## C12H12CdCl2N2 [C2/c]
r2SCAN+rVV10 results
enthalpy of formation: -0.19 eV atom⁻¹

## Sr3ScHf2As6 [C2/m]
r2SCAN+rVV10 results
enthalpy of formation: -1.35 eV atom⁻¹